DFT results

| Crystal | Symmetry | System | Method | Remark | Result |
|---|---|---|---|---|---|
| ordered Cd0.6Hg0.4Se | I-4m2 | +2% [100] uniaxial strain, lateral dimensions fixed | DFT (LDA) | - | strain energy 2.783 meV/atom; stress along the uniaxial loading direction (positive for tension) 1.605 GPa |
| half-Heusler MgPtSb | F-43m | +0.5% biaxial strain in the (110) plane | DFT-PBEsol | without LO-TO splitting | maximum zone-center phonon frequency (no LO-TO splitting) 240 cm^-1 |